Computed values

r²SCAN+SOC gives Li2HfZn3 (P4/mmm) an average DOS within approximately ±0.2 eV of the Fermi level of 0.476 states/eV per atom.